Crystal	Symmetry	System	Functional	Result
ordered Ba$_{2.5}$Ca$_{0.5}$Mg$_{2}$	P4/mmm	silver at the magnesium position (site 2 of 2), site fraction 1/16	r²SCAN	substitutional energy -0.2 eV
Mo$_{3}$TiSe$_{4}$Te$_{4}$	P3m1	neutral vacancy on the molybdenum sublattice (site 2 of 3), simulation box of 36 atoms	GGA-PBEsol	maximum atom-resolved spin moment 0.000 μB
PtIrTi	P6$_{3}$/mmc	-	r²SCAN	E$_{form}$ -0.8 eV/atom
Ru$_{2}$CrV	P4/mmm	-	PBEsol+DMFT	largest long-lived d-shell local moment in the paramagnetic state 2.104 μB; highest instantaneous on-site magnetic moment of the d electrons 2.795 μB
Al$_{3}$Ru$_{6}$NbTi$_{2}$	C2/m	neutral aluminum-on-titanium antisite, simulation box of 24 atoms	r²SCAN	mean radial shift ⟨Δr⟩ of the defect's first neighbours (negative if inward) -0.022 Å; maximum host-atom displacement Δr$_{max}$ 0.031 Å
GeSiO4	P-421m	(001) surface, 5.6 Å film	GGA-PBEsol	E$_{surf}$ 1.2 J m⁻²
In$_{6}$AuSr$_{2}$	P$\bar{3}$	neutral vacancy on the indium sublattice, 27 atoms per supercell, pure elements as reference	GGA-PBEsol	formation energy E$_{f}$ 0.9 eV
γ-AlTi	P4/mmm	chromium at the aluminum position, site fraction 1/16	r²SCAN	substitutional energy 1.5 eV